Simulation summary

PBEsol predicts that perovskite CaTiO3 with 2 Nd for Ca and 2 Al for Ti in 8 formula units (one quasi-random cell, stress-free, space group Pm, pseudocubic axes a ≤ b ≤ c) (remark: the same calculation in r2SCAN+rVV10 missed its lab check; the perovskite cell's tilts and polarity may come from its cation order; the cell is polar, so this may be a frozen ferroelectric's response) has a soft-mode frequency along the a axis of 49 1/cm, a soft-mode wavenumber along b of 135 1/cm, a soft-mode frequency along the c axis of 110 1/cm, an a-axis soft-mode contribution normalized to the a-axis ionic dielectric constant of 0.84, a ratio of the soft-mode dielectric strength to the ionic permittivity along b of 0.47 and a Δε_soft/ε_ion along c of 0.34.
r2SCAN+rVV10 gives perovskite BaTiO3 with 2 Ca for Ba and 2 Zr for Ti in 8 formula units (one quasi-random cell, stress-free, space group Cm, pseudocubic axes a ≤ b ≤ c) (remark: this method missed its lab check; the cell is polar, so this may be a frozen ferroelectric's response; its symmetry isn't settled) a soft-mode frequency along the a axis of 110 1/cm, a soft-mode wavenumber along b of 110 1/cm, a soft-mode frequency along the c axis of 110 1/cm, an a-axis soft-mode contribution normalized to the a-axis ionic dielectric constant of 0.10, a ratio of the soft-mode dielectric strength to the ionic permittivity along b of 0.10 and a Δε_soft/ε_ion along c of 0.10.
r2SCAN+rVV10 gives anatase TiO2 with 2 Mg for Ti and 4 Sb for Ti in 12 formula units (lowest arrangement found, stress-free, space group P-1, the ideal anatase cell's axes a ≤ b) (remark: this method missed its lab check) a soft-mode frequency along the a axis of 272 1/cm, a soft-mode wavenumber along b of 104 1/cm, a soft-mode frequency along the c axis of 387 1/cm, an a-axis soft-mode contribution normalized to the a-axis ionic dielectric constant of 0.11, a ratio of the soft-mode dielectric strength to the ionic permittivity along b of 0.25 and a Δε_soft/ε_ion along c of 0.16.
LDA gives rock-salt SrO with 4 Mg for Sr in 16 formula units (one quasi-random cell, stress-free, space group P1, pseudocubic axes a ≤ b ≤ c) (remark: the same calculation in r2SCAN+rVV10 missed its lab check) a soft-mode frequency along the a axis of 72 1/cm, a soft-mode wavenumber along b of 227 1/cm, a soft-mode frequency along the c axis of 65 1/cm, an a-axis soft-mode contribution normalized to the a-axis ionic dielectric constant of 0.18, a ratio of the soft-mode dielectric strength to the ionic permittivity along b of 0.10 and a Δε_soft/ε_ion along c of 0.10.
r2SCAN+rVV10 predicts that (Bi, Sc) co-substituted perovskite CaTiO3 (1 Bi on Ca sites and 1 Sc on Ti sites per 8 formula units) (SQS, no configurational averaging, zero stress, space group: P1, pseudocubic axes: a ≤ b ≤ c) (remark: this method missed its lab check; the perovskite cell's tilts and polarity may come from its cation order; functionals disagree on how polar it is; the cell is polar, so this may be a frozen ferroelectric's response) has a soft-mode frequency along the a axis of 113 1/cm, a soft-mode wavenumber along b of 102 1/cm, a soft-mode frequency along the c axis of 129 1/cm, an a-axis soft-mode contribution normalized to the a-axis ionic dielectric constant of 0.39, a ratio of the soft-mode dielectric strength to the ionic permittivity along b of 0.24 and a Δε_soft/ε_ion along c of 0.33.